First-principles data

* Ti2H3 (P4_2/mcm, #132): r²SCAN mean screening shift of Ti 2p3/2 -0.03 eV
* RuTiH3 (Cmcm, #63), element: Ti: r²SCAN mean screening shift of Ti 2p3/2 -0.19 eV
* Ti2CH2 (P-3m1), element: Ti: r²SCAN mean screening shift of Ti 2p3/2 0.22 eV